Simulation summary

Ta(NH3)Cl4* → Ta(HCl)(NH2)Cl3* on the N-terminated ε-TaN(10-11) surface by rev-vdW-DF2 (remark: this method missed its lab check; only an estimate, as no saddle converged; further bonds break past the saddle) -> barrier height from the adsorbed reactant to the transition state 1.85 eV